Formula  Space group  Case  Functional  Remark  Result
sinoite (disilicon dinitride oxide)  -  Fe replacing Si, charge 0, spin 2, about C1 symmetry, nucleus: Si with 1 O at 1.61 Å and 3 N at 1.72 to 1.73 Å, 3.01 Å from the atom with the most spin  r2SCAN on HSE06 geometries  -  ∫(ρ↑ − ρ↓) dV over the atom's Voronoi cell 0.016 electrons
monoclinic HfO2  P21/c  La on Hf's site, charge +1, spin 1, about C1 symmetry, nucleus: Hf with 7 O at 2.02 to 2.45 Å, 2.05 Å from the atom with the most spin  PBEsol on HSE06 geometries  a lower, rearranged state exists  ∫(ρ↑ − ρ↓) dV over the atom's Voronoi cell -0.009 electrons
zinc oxide  -  Cr replacing Zn, charge +2, spin 1, about C3v symmetry, nucleus: Cr with 4 O at 1.78 to 1.79 Å, part of the defect and with the most spin  DD-PBE0 on HSE06 geometries  -  ∫(ρ↑ − ρ↓) dV over the atom's Voronoi cell 1.878 electrons
alpha-quartz SiO2  P3221  vanadium (V, which isn't a vacancy) on Si's site, charge 0, spin 1/2, about C2 symmetry, nucleus: Si with 4 O at 1.61 to 1.62 Å, 3.18 Å from the atom with the most spin, mean of 2 alike  r2SCAN on HSE06 geometries  -  ∫(ρ↑ − ρ↓) dV over the atom's Voronoi cell 0.004 electrons
diamond cubic Si  Fd-3m  Au on Si's site next to C on Si's site, charge 0, spin 1/2, about Cs symmetry, nucleus: Si with 4 Si at 2.35 to 2.38 Å, 5.86 Å from the atom with the most spin, mean of 2 alike  DD-PBE0 on HSE06 geometries  -  ∫(ρ↑ − ρ↓) dV over the atom's Voronoi cell 0.034 electrons
4H-silicon carbide  -  N at an interstitial site neighboring N at an interstitial site, 4H polytype, charge -1, spin 1/2, about C1 symmetry, nucleus: Si with 4 C at 1.84 to 1.89 Å, 2.52 Å from the atom with the most spin  r2SCAN on HSE06 geometries  this charge is never the stable one  ∫(ρ↑ − ρ↓) dV over the atom's Voronoi cell 0.043 electrons
monoclinic zirconia  P2_1/c  N replacing O neighboring H at an interstitial site, charge -1, spin 1/2, on the O site with 3 Zr at a mean 2.09 Å, about C1 symmetry, nucleus: Zr with 7 O at 2.09 to 2.27 Å, 3.3 Å from the atom with the most spin  PBEsol on HSE06 geometries  this charge is never the stable one  ∫(ρ↑ − ρ↓) dV over the atom's Voronoi cell 0.137 electrons
cubic Y2O3  Ia-3  F on O's site, charge 0, spin 1/2, about C1 symmetry, nucleus: Y with 6 O at 2.28 to 2.34 Å, 3.71 Å from the atom with the most spin  PBEsol on HSE06 geometries  this charge is never the stable one  ∫(ρ↑ − ρ↓) dV over the atom's Voronoi cell 0.114 electrons
β-silicon nitride  -  Mg replacing Si neighboring a vacancy on the N sublattice, charge -2, spin 1/2, on the N site with 3 Si at a mean 1.73 Å, about Cs symmetry, nucleus: Si with 3 N at 1.77 to 1.78 Å, 2.95 Å from the atom with the most spin  HSE06  -  ∫(ρ↑ − ρ↓) dV over the atom's Voronoi cell 0.283 electrons; net s-electron spin within the atom's projector augmented-wave sphere 0.076 electrons; l = 1 component of the spin population in the atom's PAW sphere 0.092 electrons; d-projected spin magnetization within the atom's PAW sphere 0.005 electrons
gallium arsenide  -  N replacing As neighboring a vacancy on the Ga sublattice, charge -1, spin 1, about Cs symmetry, nucleus: Ga with 4 As at 2.44 to 2.47 Å, 2.44 Å from the atom with the most spin, mean of 2 alike  DD-PBE0 on HSE06 geometries  -  ∫(ρ↑ − ρ↓) dV over the atom's Voronoi cell 0.014 electrons
IGZO  P2/m  Si replacing Ga neighboring F at an interstitial site, Ga and Zn ordered in rows, charge +1, spin 1/2, about C1 symmetry, nucleus: F with 1 Ga at 1.84 Å and 1 Zn at 1.95 Å, part of the defect, 2.29 Å from the atom with the most spin  r2SCAN on HSE06 geometries  a lower, rearranged state exists  ∫(ρ↑ − ρ↓) dV over the atom's Voronoi cell 0.037 electrons
hafnon (hafnium silicate)  -  vacancy on the O sublattice neighboring a vacancy on the O sublattice, charge -3, spin 1/2, about C1 symmetry, nucleus: O with 1 Si at 1.71 Å and 2 Hf at 2.08 to 2.17 Å, 3.76 Å from the atom with the most spin  r2SCAN on HSE06 geometries  -  ∫(ρ↑ − ρ↓) dV over the atom's Voronoi cell 0.021 electrons
hexagonal La2O3  P-3m1  vacancy of La next to a vacancy of O, charge -2, spin 1/2, on the O site with 4 La at a mean 2.39 Å, about Cs symmetry, nucleus: La with 7 O at 2.36 to 2.75 Å, 5.51 Å from the atom with the most spin  DD-PBE0 on HSE06 geometries  -  ∫(ρ↑ − ρ↓) dV over the atom's Voronoi cell 0.001 electrons
rutile titanium dioxide  -  Cu replacing Ti, charge -1, spin 1, about D2h symmetry, nucleus: Ti with 6 O at 1.92 to 2.00 Å, 3.54 Å from the atom with the most spin, mean of 4 alike  r2SCAN on HSE06 geometries  -  ∫(ρ↑ − ρ↓) dV over the atom's Voronoi cell 0.008 electrons
zincblende SiGe  F-43m  native Si interstitial, an ordered alloy, charge -1, spin 1/2, about C1 symmetry, nucleus: Ge with 2 Ge at 2.39 to 2.59 Å and 2 Si at 2.53 to 2.55 Å, part of the defect and with the most spin  HSE06  the state is in doubt; probably depends on the cell's size  ∫(ρ↑ − ρ↓) dV over the atom's Voronoi cell 0.152 electrons; net s-electron spin within the atom's projector augmented-wave sphere 0.002 electrons; l = 1 component of the spin population in the atom's PAW sphere 0.082 electrons